Computed values

When a free-standing (001) film of 6 cation layers cut from monoclinic (P21/c) HfO2 (2×1 cell, bare, doped with 1 Al for Hf and 1 F for O per 53 Å² cell, dopants in the middle layers) is calculated with PBEsol on r²SCAN+rVV10 geometries (remark: not checked against measurements), the solution energy per aluminum atom, corundum and HF in, monoclinic HfO2 and H2O out is 0.277 eV per Al and the absolute change in vacuum-level offset upon doping is 0.01 eV.